r²SCAN+rVV10 run on silicon oxycarbide (amorphous, 9 at% C, 0 at% H, model formula Si42C10O64), reaction Si-C + CH3OH → Si-OCH3 + H-C of one molecule with one Si-C bond, reacted structure, one 1.92 Å bond chosen as representative, attacked Si (2 O, 2 C), leaving C (4 Si, at 100°, 110° and 113° to the bond) (remark: the glass is a bond-switching model) finished: Si···C separation of the attacked centre and the leaving atom = 3.25 Å, distance between the attacked Si and the O of the molecule = 1.65 Å, interatomic distance between the reacting molecule's O and the migrating H = 3.53 Å, separation between the departing carbon and the hydrogen being transferred = 1.11 Å
r²SCAN+rVV10 run on H-terminated Si(110) (apart from the reaction site), band of the Sn-H stretch of SnH3 bonded to Si (one mode per cell) at the reacting site after the step SnH4(g) → SnH3* + H* (at two bonded surface atoms (bare Si and bare Si)), 1.3 nm² surface cell (remark: the product may have lower forms) finished: average length of the stretching bonds = 1.707 Å, Cartesian force constant of the bonded pair projected onto the bond axis = 12.9 eV/Å²
rev-vdW-DF2 run on pristine (110) facet of Cu, ordered monolayer of the carboxylic acid C7H6O2 (R-COOH → RCOO* + ½ H2, R = phenyl), 4.46 molecules/nm², 2 per cell finished: mean count of surface attachment bonds = 2 per molecule, avg. bond length, adsorbate O to substrate Cu = 1.94 Å
ωB97X-D3(BJ) run on exchange reaction SiHCl3(g) + GeH4(g) → SiH2Cl2(g) + GeH3Cl(g) finished: ΔS‡(298 K, 1 bar) relative to separated reactants on the singlet surface = -130.7 J/(mol K), ΔZPVE from the separated reactants to the singlet TS = 5.0 kJ mol⁻¹
r²SCAN+rVV10 run on polar orthorhombic (Pca21) HfO2 with Sc on 6.25% of the cation sites and W on 3.12% of the cation sites, zero external stress, single Hf29Sc2WO64 SQS cell, concerted ferroelectric switching via tetragonal geometry finished: VTS per cation = 33.17 Å^3, calculated bandgap energy (at the transition state) = 3.19 eV
harmonic transition-state theory on RPBE//rev-vdW-DF2 run on the reaction Al(CH3)(Cp)* → Al(Cp)* + CH3* on Al/Ir-terminated IrAl(110) (remark: an adsorbate's ring lies on the surface, and has nearly left its metal) finished: 200 °C forward rate constant, log10(k/s⁻¹) = -4.6, 300 °C forward rate constant, log10(k/s⁻¹) = -1.6, 400 °C forward rate constant, log10(k/s⁻¹) = 0.6
r²SCAN run on zirconium disilicide (Cmcm), migration of the He interstitial, 2D migration within the (010) plane, highest saddle point, He with 1 Zr + 2 Si neighbours, host Si relaxed off-site finished: shortest helium-zirconium distance = 1.91 Å, shortest helium-silicon distance = 2.10 Å, He–vacancy distance (vacancy on the nearest ideal Si site) = 1.27 Å, jump length of He = 1.92 Å
optB88-vdW//rev-vdW-DF2 run on AlCl3* → AlCl2* + Cl* on I-precovered Al/Sc-terminated Al3Sc(111) (5.2 I/nm²), supercell area of 1.16 nm² (remark: the same calculation in rev-vdW-DF2 missed its lab check on clean surfaces' barriers; the saddle has no imaginary mode on a rigid slab; the layer rearranges into a higher form than its reference, and a lower one may exist; any barrier to entering the layer is left out) finished: apparent activation energy relative to the gas-phase reactant = -0.68 eV
TASK on r²SCAN geometries run on InN in the P63mc structure containing 4.5×10²⁰ oxygen impurities per cubic centimeter on 1.39% of the nitrogen lattice positions, without spin-orbit coupling, periodic arrangement of neutral dopant atoms, undoped bulk r2SCAN cell dimensions (remark: not checked against measurements) finished: Fermi level position above the CBM = 1.172 eV
r²SCAN run on non-crystalline Ga2O3, Ga atom (bonded to 4 O at 1.80 to 1.89 Å) (the lower in coupling of 2 such), defect-free, melt-quenched sample 7 (remark: such values missed their lab check; a learned potential made the glass) finished: quadrupole interaction constant C_Q of the ⁷¹Ga nucleus = -17.2 MHz, asymmetry parameter η of the electric field gradient tensor = 0.44
r²SCAN molecular dynamics run on reconstructed amorphous Si3N4 with NH2 and NH, plus 5.2 HF per nm², recoil ejection of SiF(NH2)2 from the surface, one run with SiF(NH2)2 recoiling as a unit at an initial 11.61 eV along the outward normal, bound to the surface by 1 Si–N bond, its Si starting 1.87 Å below the uppermost atom, 1.16 nm² supercell at 0 K (remark: a learned potential made the glass) finished: z(10.3 fs) − z(0) for SiF(NH2)2 = 0.530 Å, z(20.78 fs) − z(0) for SiF(NH2)2 = 1.02 Å, z(32.55 fs) − z(0) for SiF(NH2)2 = 1.51 Å, z(47.55 fs) − z(0) for SiF(NH2)2 = 2.02 Å, z(65.55 fs) − z(0) for SiF(NH2)2 = 2.50 Å, z(91.05 fs) − z(0) for SiF(NH2)2 = 3.02 Å
GGA-PBEsol run on hydroxylated alpha-Al2O3 (0001) carrying 15.3 × 10¹⁴ bridging OH/cm², band of the bend of OH bonded to two Al (the 2nd highest in wavenumber of 7 such; 2 modes per cell) at the reacting site before the step O-H* + (O)2MoF4* → (O)3MoF3* + HF (earlier: MoF6 binds at O-H and loses F as HF, then the grafted group loses F as HF to another O-H), 1.4 nm² surface cell (remark: such values missed their lab check in r2SCAN+rVV10) finished: intensity-weighted band center in the harmonic approximation = 956 cm⁻¹
r²SCAN run on amorphous phase of In-Ga-Zn-O with 3:1:2 cation stoichiometry, O atom (bonded to 2 In, 1 Ga and 1 Zn; 3.34 Å from the defect) at an O vacancy (charge 0; the missing O was bonded to 4 In; nearest metals In at 2.0 Å, In at 2.1 Å, In at 2.2 Å, In at 2.6 Å and Ga at 3.5 Å) (remark: not checked against measurements; a learned potential made the glass; includes a lasting rearrangement of the glass; with the core hole its sign may differ) finished: O 1s XPS binding energy shift (initial-state approximation) referenced to the mean of all O sites in the defect-free film = 0.27 eV, O 1s binding energy shift in the initial-state approximation, relative to the same atom without the defect = 0.00 eV
DD-PBE0 on HSE06 geometries run on rutile TiO2 (P42/mnm), Rh on Ti's site, charge 0, spin 1/2, about C2h symmetry, nucleus: Ti with 6 O at 1.92 to 1.99 Å, 3.58 Å from the atom with the most spin, mean of 4 alike (remark: not checked against measurements) finished: CQ(⁴⁷Ti) = -17.1 MHz
HSE06 run on an As vacancy near the interface of Al2O3 on As-terminated In0.5Ga0.5As(001), 1.1 Å into the In0.5Ga0.5As from interface 1, the upper As-terminated (001) face of In0.5Ga0.5As against Al2O3, at a site bonded to 1 Al + 1 Ga + 1 In, Fermi level at the VBM of In0.5Ga0.5As, against grey As (remark: one site in one model; a charge may be bound only by the small cell; not checked against measurements) finished: formation energy of the defect with charge q = 0 = 1.57 eV
DD-PBE0 run on interstitial H in amorphous Sn-Zn oxide (Sn:Zn = 1:1), 155-atom sample no. 4, Fermi level at the conduction band minimum, against ½H2 (remark: a learned potential made the glass; not checked against measurements) finished: E_f at the most stable site (q = +1) = -0.99 eV, defect formation energy at the lowest-energy site (q = -1, only the hydride counted for q = -1) = 0.51 eV, formation energy at the energetically preferred site for a hydroxyl beside a pair of trapped electrons, net charge -1 = -0.70 eV
DLPNO-CCSD(T)/CBS//B3LYP-D4 plus ωB97M-V/SMD solvation run on aqueous-phase scission of the silicon–oxygen bond in Si(OH)2F-OSiH3 (a molecular model for SiO2) by H3PO4, 1 additional explicit water molecule(s), etchant 1 mol/L, associative pathway (remark: this method missed its lab check) finished: ΔG of the reactant complex vs. separated reactants (25 °C) = 13.9 kJ mol⁻¹, relative Gibbs energy of TS1 (Si-O formation, 25 °C, separated reactants taken as zero) = 36.0 kJ mol⁻¹, ΔG(INT1, adduct) at 25 °C relative to separated reactants = 32.0 kJ mol⁻¹, Gibbs free energy change from the isolated reactants to the second transition state (hydrogen transfer) at 25 °C = 67.5 kJ mol⁻¹, G(INT2, adduct) − G(separated reactants) at 25 °C = 60.1 kJ mol⁻¹, product-complex free energy at 25 °C, referenced to the free reactants = 29.7 kJ mol⁻¹
rev-vdW-DF2 run on SiO2(101) (α-cristobalite, 4.9 single silanols/nm²), band of the Ru-O stretch of OH bonded to Ru (mixed with the skeletal bend at C bonded to O and Ru; skeletal bend at Ru bonded to two C and three O; one mode per cell) at the reacting site after the step O-Ru(C5H5)(CO)2* + H2O → O-Ru(OH)(CO)2* + CpH (earlier: RuCpEt(CO)2 binds at O-H and loses Et as C2H6), 1.6 nm² surface cell (remark: not checked against measurements; the product may have lower forms; less sure, as it couples to atoms that were held) finished: IR band intensity per simulation cell (electric field along the surface normal) = 9.0 km/mol
r²SCAN+rVV10//rev-vdW-DF2 run on HCOO adsorbed on the (10-15) face of ruthenium with an existing adlayer of 1.8 acac/nm², 1.69 nm² cell, acac: acetylacetonate (remark: the same calculation in rev-vdW-DF2 missed its lab check on clean surfaces; the clean surface's cell may differ in width) finished: ΔΔE_ads vs. clean surface (positive = weaker binding) = -0.18 eV
LAK on r²SCAN geometries run on amorphous oxide of In and Ga in the atomic ratio 1:2, O atom (neighbours Ga at 1.86 Å (which has 4 O), Ga at 1.88 Å (3 O), Ga at 2.00 Å (5 O); 3.51 Å from the defect) at an O vacancy holding one H (charge 0; as H on metal; the missing O was bonded to 2 In and 2 Ga; nearest metals Ga at 1.8 Å, In at 2.0 Å, In at 2.3 Å, Ga at 2.5 Å and Ga at 3.7 Å) (remark: not checked against measurements; a learned potential made the glass; it may ionize in a larger cell; this form is never the stable one in HSE06) finished: ¹⁷O isotropic hfcc = -48.0 MHz, smallest-magnitude principal value of the ¹⁷O hyperfine tensor = -37.3 MHz, intermediate-magnitude principal component of the oxygen-17 hyperfine interaction = -37.6 MHz, principal value of A(¹⁷O) with the largest magnitude = -69.0 MHz
r²SCAN on HSE06 geometries run on ZrSiO4 (I41/amd), La on Zr's site next to N on O's site, charge +1, spin 1/2, about C1 symmetry, nucleus: O with 1 Si at 1.60 Å and 2 Zr at 2.12 to 2.50 Å, 2.28 Å from the atom with the most spin (remark: a lower, rearranged state exists) finished: ¹⁷O quadrupole coupling constant = 3.35 MHz, local spin population from Voronoi analysis = 0.119 electrons
r²SCAN run on amorphous oxide of Ga and Zn in the atomic ratio 2:1, Ga atom (bonded to 4 O; 3.01 Å from the defect) at interstitial H (charge -1; as H on metal; nearest metals Zn at 1.7 Å, Ga at 1.7 Å, Ga at 2.8 Å, Ga at 3.0 Å and Ga at 3.4 Å) (remark: not checked against measurements; a learned potential made the glass; usually not the lowest form at this charge; without the cell's charged background, about 0.2 eV higher per unit of positive charge; with the core hole its sign may differ) finished: Ga 1s XPS binding energy shift (initial-state approximation) referenced to the mean of all Ga sites in the defect-free film = 0.30 eV, Ga 1s binding energy shift in the initial-state approximation, relative to the same atom without the defect = -0.07 eV
HSE06 run on monoclinic HfO2 (P21/c), Al on Hf's site next to Zr on Hf's site, charge 0, spin 1/2, about C1 symmetry, nucleus: O with 3 Hf at 2.04 to 2.17 Å, 2.74 Å from the atom with the most spin (remark: a lower, rearranged state exists) finished: smallest-magnitude principal value of the ¹⁷O hyperfine tensor = -1.63 MHz, ¹⁷O HFC principal value Aii (second largest in magnitude) = -1.96 MHz, principal component of A(¹⁷O) with the largest absolute value = -23.1 MHz, core-polarisation term of the isotropic ¹⁷O HFCC = 5.82 MHz
ωB97M-V/SMD//B3LYP-D4 run on In–As oxidation by H2O2(aq) in InAs modeled as the In(OH)2(H2O)-AsH2 cluster, explicit solvation by 4 extra waters, 1 molar etchant, oxidation in more than one elementary step (remark: this method missed its lab check; probably too high, as this functional overestimates saddles with a long O-O bond; includes the metal's uptake of water; the metal may hold too few waters) finished: electronic energy of the first transition state relative to the separated reactants (As-O forms, O-O breaks and 2 H transfers) = 50.3 kJ/mol
HSE06 run on oxygen vacancy after NH addition in the near-interface region of an all-amorphous SiO2-on-InGaZnO4 stack (model #2), z = 2.3 Å into amorphous InGaZnO4, with z = 0 at interface 1 (remark: one site in one model; the passivant doesn't stay bonded at the defect; the defect moves or rebonds away from this site) finished: net magnetic moment (spin only) in charge state +5 = 1 μ_B, largest local magnetic moment by Hirshfeld analysis, on N, charge state +5 = 0.52 μ_B
harmonic transition-state theory on RPBE//rev-vdW-DF2 run on NH2NH* dissociation into NH2* and NH* on Ni(111) finished: 200 °C forward rate constant, log10(k/s⁻¹) = 7.3, 300 °C forward rate constant, log10(k/s⁻¹) = 8.4, 400 °C forward rate constant, log10(k/s⁻¹) = 9.2, log10 of the reverse rate coefficient in s⁻¹ per surface site at 300 °C, for unit coverages of the reacting species = -3.4
RPBE on rescaled rev-vdW-DF2 geometries run on Ta_Si defect 2.3 Å beneath the Mo/Si-terminated tetragonal MoSi2(110) surface (remark: the same calculation in rev-vdW-DF2 missed its lab check on pure metals) finished: E_sub (Ta replacing Si, solid Ta and Si as references) = 1.70 eV, impurity segregation energy, E(this site) − E(same site type 4.5 Å deep) = -0.44 eV
DD-PBE0 on r²SCAN geometries run on an extra Ni atom in amorphous Ga2O3, charge +2, Fermi level at mid-gap, mean over cells' lowest sites (remark: not checked against measurements; a learned potential made the glass) finished: solution energy referenced to the isolated Ni atom = -5.87 eV
rev-vdW-DF2 run on CHOH adsorbed on the MeCp-precovered Ir(211) surface (1.6 MeCp/nm²), supercell area of 1.82 nm² (remark: this method missed its lab check on clean surfaces) finished: reaction energy to form it from the gases CH4, H2O and H2 = 0.43 eV
r²SCAN-D4/SMD//B3LYP-D4 run on the aqueous cleavage of the Zr-N bond of ZrF3-NH2 (a cluster model of the oxidised surface of a nitride of Zr) by HF with H3O⁺, 3 further explicit waters, etchant at 1 mol/L, its parts already together, a path on which the metal first binds the new group (remark: this method missed its lab check; the change with temperature is unreliable; the metal has fewer neighbors than in many solids, so may react far more easily than its film; the metal may hold too few waters; ωB97M-V's barriers on metals are below measured ones) finished: log10 of the Eyring rate constant per bond (s⁻¹) at 80 °C and 1 M preassociated etchant = 5.3
HSE06//r²SCAN+rVV10 run on pristine rutile SnO2(110) after adsorption of 0.8 HBr/nm², 1.29 nm² supercell (remark: sensitive to the slab's thickness) finished: highest occupied state of the slab's upper half relative to the vacuum level = -8.43 eV, lowest empty level of the top half of the slab, measured from vacuum = -6.15 eV
LAK on r²SCAN geometries run on amorphous In-Zn oxide (In:Zn = 1:5), O atom (bonded to 1 In and 3 Zn; 3.01 Å from the defect) at an O vacancy holding two H (charge +2; as one H on metal and a hydroxyl; the missing O was bonded to 4 Zn; nearest metals Zn at 1.9 Å, Zn at 2.0 Å, Zn at 2.2 Å, Zn at 2.4 Å and Zn at 2.7 Å) (remark: such values missed their lab check; a learned potential made the glass) finished: ¹⁷O quadrupole coupling C_Q (eQV_zz/h) = 1.01 MHz